D022 TiAl3, Zr_Al (site 1 of 2), sublattice concentration 1/27 / DFT-PBEsol / substitution energy E_sub 0.44 eV
Ti4CuSi4 (C2/m), neutral Ti vacancy (7-fold site), 27-atom cell, from the pure elements / DFT-PBEsol / E_f 3.67 eV
MoPd3 (I4/mmm) / DFT-r2SCAN / cell volume per atom 14.8 Å³/atom
HgSe (P42/mnm), Ag substituting for Hg, 1 in 16 / DFT-r2SCAN / lattice parameter along the a axis 7.513 Å / cell length c 4.377 Å / mean distance between the dopant and its 4 nearest neighbours 2.622 Å / relative change in volume per atom -0.888 %
PtTa2Te6 (C2/m) / DFT (LDA) / density of electronic states g(E) within roughly 0.4 eV on either side of the Fermi level 0.301 states/eV per atom
A15 V3Pd / AM05 / density of electronic states g(E) within roughly 0.4 eV on either side of the Fermi level 1.368 states/eV per atom
Sc6ZrS8 (Fm-3m), neutral V_S (5-fold site), cell size N_atoms = 30 / DFT-PBEsol / density of electronic states g(E) within roughly 0.4 eV on either side of the Fermi level 0.471 states/eV per atom
MnAl, (100) film, about 8 Å thick (on the ordered crystal's own axes) / DFT-PBEsol / magnetic moment per atom 1.22 Bohr magnetons per atom
LiSbS(0 1 0) surface (P21/m), 15.2 Å slab / DFT-HSE06 (remark: doubtful: the cells may differ in a second way, such as a distortion that only some of them made, so their differences needn't come from the stated change) / surface energy 0.47 J/m2
Y2Sb, film, in (001) orientation,, ~8 Å thick, outermost Y replaced by Sc / DFT-HSE06 / density of electronic states g(E) within roughly 0.2 eV on either side of the Fermi level 0.805 states/eV per atom
KNaGe2As2 (P3m1) / PBEsol+D3(BJ) / computed direct band gap 0.415 eV
Sr2PdAg(0 1 0) surface (P21/m), 6.9 Å slab / DFT-HSE06 / work function φ 2.83 eV
ScInGa2Al3N7 (Cm) / MACE-MPA-0 (machine-learned potential) / cell volume per atom 12.1 Å³/atom
K2AuAsS4 (P21/m), neutral V_As, 32 atoms per supercell, pure elements as reference / r2SCAN+D4 / E_f 2.24 eV
ZrSi2O6 (C2/c), (001) surface, 7.6 Å film / DFT-HSE06 / CBM depth below vacuum 2.36 eV
ordered Zr2Ge0.5Si0.5 (P4/mcc) / DFT-r2SCAN / cell volume per atom 19.7 Å³/atom
HfGeO4 (I41/a), H substituting for O, 1 in 16 / DFT-PBEsol / substitution energy E_sub 5.05 eV
Ta3MoAs3P (Cm) / PET-MAD-S 1.6 (machine-learned potential) (remark: without LO-TO splitting) / highest optical phonon frequency at Γ 365 cm⁻¹
LiNbO2 (P63/mmc), Sc substituting for Nb, 1 in 8 / mBEEF (remark: doubtful: it includes the strain energy of another functional's geometry) / substitution energy E_sub -0.30 eV
wurtzite ZnS, Ca_Zn, sublattice concentration 1/18 / DFT-PBEsol / substitution energy E_sub -1.61 eV
Li2CaAg2P2(11-20) surface (R-3m), 10.6 Å slab / DFT-PBEsol / CBM depth below vacuum 4.11 eV
MgHg3S3Se (R3m), (11-20) surface, 4.2 Å film / HISS+SOC / computed electronic band gap 2.80 eV
Co4InO8 (F-43m) / DFT-HSE06 / largest local magnetic moment (spin contribution) 0.133 μ_B
Zn2SiF8 (C2/m), (100) surface, 8.7 Å film / DFT-r2SCAN / computed direct band gap 5.078 eV
FeGe2, film, in (100) orientation,, ~9 Å thick, outermost Ge replaced by Pb / DFT-HSE06 / density of electronic states g(E) within roughly 0.2 eV on either side of the Fermi level 0.350 states/eV per atom / near-E_F spin polarization -19.48 % / largest local magnetic moment (spin contribution) 2.652 μ_B
Ta5W4Zn, film, in (101) orientation,, approximately 13 Å thick, {510} in cubic notation, with vanadium replacing the outermost tantalum / DFT-PBEsol / computed electronic band gap 0.00 eV
BaLa2Se3(10-10) surface (P-3m1), 15.0 Å slab / DFT-HSE06 (remark: doubtful: it includes the strain energy of another functional's geometry) / surface energy 1.05 J/m2
In4Al5GaAs8Bi2 (C2) / DFT-r2SCAN / electron effective mass 0.05 mₑ
Rh3Sn4 (R-3m), (10-11) surface, 10.5 Å film / DFT-HSE06 / density of electronic states g(E) within roughly 0.2 eV on either side of the Fermi level 0.434 states/eV per atom
RaPtBr5Cl (Cm) / DFT-r2SCAN (remark: doubtful) / electron effective mass 0.48 mₑ
La3FeAu (C2/m), (010) surface, 5.7 Å film / DFT-PBEsol / work function φ 2.75 eV
h-WO3 (P6/mmm), Mn_W, Mn doping level: 16.7% / DFT (LDA) / total spin moment m_s of the cell 1 μ_B / largest local magnetic moment (spin contribution) 1.029 μ_B